Calculated properties

| Formula | Case | Theory | Remark | Result |
|---|---|---|---|---|
| adsorbate-free Cu (111) facet | surface Cu atom (bonded to 9 Cu, and to F of the adsorbate; 0.1 Å above the adsorbate-free surface's top heavy atom; one of 7 alike) beside the adsorbed product of the step MoF6 → MoF5* + F*, coverage = 1.14/nm2 | r²SCAN ΔSCF on r²SCAN+rVV10 geometries | its lab check passed, but had no case like this; may be in another magnetic state; the product may have lower forms | core-level Cu 2p3/2 binding energy (from the Fermi level, calibrated to one measured line) 931.92 eV; core-level Cu 2p3/2 binding-energy shift (relative to the substrate's own line) -0.88 eV; initial-state part of the Cu 2p3/2 shift (relative to the substrate's own line) -0.50 eV; final-state (screening) part of the Cu 2p3/2 shift (relative to the substrate's own line) -0.38 eV |
| bare Cu2O(111) | surface Cu atom (bonded to O, and to 2 C of the adsorbate; 0.4 Å below the adsorbate-free surface's top heavy atom) beside intact adsorbed Ru(EtCp)2, coverage 0.81 per nm² | HSE06 ΔSCF on r²SCAN+rVV10 geometries | its lab check passed, but had no case like this; another termination may be more stable; the surface is metastable, as it has a lower form; its calibration, in a metal, may not carry over; less sure for a transition metal in a compound | core-level Cu 2p3/2 binding energy (from the vacuum level of the adsorbate-free surface, calibrated to one measured line) 938.00 eV |